First-principles data

MgFe$_5$O$_9$ [P$\bar{1}$] was studied in r2SCAN+U (remark: the magnetic order is undecided), where its magnetic moment per atom equals 0.27 Bohr magnetons per atom.
Within r2SCAN meta-GGA, NaCl-type LaTe is found to have a magnetic moment per atom of 0.00 Bohr magnetons per atom.
Within an estimate of Ce³⁺'s light (r2SCAN+U ΔSCF and a learned potential's force constants), Sr$_3$Lu(BO$_3$)$_3$ [Cmc2$_1$] (remark: in a strongly distorted host) is found to have an estimated Ce³⁺ Stokes shift of 0.48 eV and an estimated bandwidth of each component of the Ce³⁺ emission doublet at 300 K of 295 meV.
Within DD-r2SCANH with spin-orbit coupling, BaTa$_2$O$_6$ [P$\bar{3}$1m] is found to have a minimum direct energy gap less the fundamental gap with the dielectric-dependent hybrid DD-r²SCANH of 0.18 eV.